## ordered ZnTe0.5S0.5 [Cm]
ensemble Monte Carlo (on r²SCAN's valleys corrected by HSE06) results
mean velocity of electrons over their first 50 nm at 100 kV/cm: 2.62 10⁷ cm/s
drift velocity of electrons at 100 kV/cm: 1.09 10⁷ cm/s

## MgHgCd2Se4 [I-42m]
a fit to the RPA's screening (on r²SCAN's bands) results
inverse range of the screening: 1.15 Å⁻¹

## tantalum ruthenium antimonide (TaRuSb) [F-43m]
r²SCAN results
electronic permittivity by r2SCAN: 17.63

## AlZnSbTe [R3m]
mBJ results
calculated excess of the least direct gap over the band gap in mBJ: 0.00 eV

## niobium selenide (Nb5Se4) [I4/m]
r²SCAN+rVV10 results
density: 7.69 g/cm³
energy above competing phases: 1 meV/atom
cohesive energy: 5.78 eV/atom
states at Fermi level: 0.53 per eV per atom

## Mg-Ni-Pt compound MgNi4Pt [F-43m], (311) facet
r²SCAN results
surface energy: 1.80 J/m²

## zinc beryllium selenide (Zn3BeSe4) [I-42m]
r²SCAN results
calculated least direct gap: 2.47 eV

## MgSi16O32 [P2/m]
r²SCAN results
density: 1.98 g/cm³
energy above competing phases: 87 meV/atom
cohesive energy: 6.32 eV/atom

## Zr2Ti2N3 [C2/m]
r²SCAN, from the optical spectrum results
plasma energy of the free electrons: 3.70 eV

## La4MgMo2O12 [C2/m]
r²SCAN results
net moment: 0.00 μB per atom

## ordered Mg0.125Cd0.875Te [F-43m]
r²SCAN+rVV10 results
largest acousto-optic figure of merit for longitudinal sound: 16.60 10⁻¹⁵ s³/kg
largest Brillouin figure n⁷p²/ρv: 12.9 10⁻⁹ m² s/kg
change of the mean refractive index with pressure: -6.24 10⁻³ per GPa
largest stress-optic coefficient: 50.27 per TPa

## CuC2N3 [Cmcm]
rev-vdW-DF2 results
calculated band gap: 2.16 eV

## copper zinc indium selenide (Cu2ZnIn2Se5) [C222_1]
HSE06 results
net moment: 0.00 μB per atom

## Ho6TaO12 [R-3]
r²SCAN results
energy of formation: -3.71 eV per atom

## hafnium zinc antimonide (Hf2ZnSb3) [P-4m2], (113) facet
r²SCAN results
surface energy: 1.01 J/m²

## Ca-Au compound Ca3Au4 [R-3]
r²SCAN+rVV10 results
net moment: 0.00 μB per atom

## antiperovskite AuK3O
r²SCAN results
energy of formation: -0.82 eV per atom

## Ag2HgSnSe2S2 [C2]
HSE06 results
calculated least direct gap: 0.84 eV

## calcium lanthanum nitride (Ca2LaN) [P4/nmm]
r²SCAN results
remark: the magnetic order is undecided
largest atomic moment: 0.08 μB
magnetisation: 0.05 T
size of the spin polarisation at Fermi level: 11 %

## copper zinc aluminum sulfide (CuZn2AlS4) [I-4]
HSE06 results
volume: 19.3 Å³ per atom

## Nd-Cu-Tl compound Nd2Cu2Tl [P4/mbm], spin-unpolarized
r²SCAN results
volume: 23.1 Å³ per atom

## yttrium gallium oxide (Y4Ga2O9) [P2_1/c]
HSE06 results
calculated least direct gap: 5.33 eV

## CeS2Br2 [C2/m]
r²SCAN+rVV10 results
bulk modulus: 15 GPa

## lead titanium oxide (Pb3Ti2O7) [I4/mmm]
r²SCAN results
energy of formation: -2.26 eV per atom